Simulation summary

C6H8Tl2O4 (P-1) | DD-r2SCANH | calculated smallest direct gap: 5.655 eV
rhombohedral ZrTiPd2Si2 (R3m) | HSE06 | calculated smallest direct gap: 1.692 eV | median optical transition energy: 3.535 eV